{"formula": "glassy ZnSnO3", "case": "reaction Sn-O + H2 → Sn-H + H-O of one molecule with one Sn-O bond, at one 1.96 Å bond selected for low product energy, attacked Sn coordinated by 5 O, leaving O by 1 Sn and 2 Zn, its other bonds at 110° and 112° to the breaking bond", "xc": "transition-state theory on r²SCAN+rVV10", "remark": "not checked against measurements; a learned potential made the glass; other bonds change too; the search is unsure in glasses with a metal; reducing the cations instead may be far more favourable; the attacked bond doesn't fully break; no tunnelling or back reaction", "log10 rate coefficient (s⁻¹, molecule already at the bond, 400 °C)": 5.9, "common logarithm of the rate per bond in s⁻¹ at sorption equilibrium with 1 bar of gas at 400 °C": -5.6, "log10 rate coefficient (s⁻¹, molecule already at the bond, 900 °C)": 8.8, "common logarithm of the rate per bond in s⁻¹ at sorption equilibrium with 1 bar of gas at 900 °C": -0.3}
{"formula": "inward diffusion of F at the N-terminated ε-TaN(10-11) surface", "case": "1.2 F atoms/nm², from its most stable site on the surface to that up to 2.15 Å deep", "xc": "RPBE + harmonic transition-state theory on rescaled rev-vdW-DF2 geometries and vibrations", "remark": "not checked against measurements; rough, as the saddle is mainly a motion of other atoms; the saddle leads to a state with a displaced host atom", "log10 of the rate coefficient in 1/s at 200 °C": -42.5, "log10 of the rate coefficient in 1/s at 300 °C": -33.0, "log10 of the rate coefficient in 1/s at 400 °C": -26.3}
{"formula": "glassy GeSe", "case": "reaction Ge-Ge + CH3OH → Ge-OCH3 + H-Ge of one molecule with one Ge-Ge bond, at a 2.72 Å bond chosen as representative, where the Ge under attack is bound to 2 Se and 1 Ge and the departing Ge to 2 Se and 2 Ge, the latter's back bonds at 114°, 115° and 127° to the bond", "xc": "transition-state theory on r²SCAN+rVV10", "remark": "not checked against measurements; a learned potential made the glass; may be several orders of magnitude too high; no tunnelling or back reaction", "log10 rate coefficient (s⁻¹, molecule already at the bond, 25 °C)": -7.7}
{"formula": "non-crystalline SiC hydrogenated to 42 at.% H (cell formula Si40C44H60)", "case": "reaction Si-H + H2S → Si-SH + H2 of one molecule with one Si-H bond, one 1.48 Å bond chosen as representative, whose attacked Si has 1 H, 1 C and 2 Si neighbours and whose leaving H has 1 Si", "xc": "transition-state theory on r²SCAN+rVV10", "remark": "not checked against measurements; the glass is a bond-switching model; may be several orders of magnitude too high; no tunnelling or back reaction", "log10 rate coefficient (s⁻¹, molecule already at the bond, 25 °C)": -27.2, "common logarithm of the rate per bond in s⁻¹ at sorption equilibrium with 1 bar of gas at 25 °C": -37.4}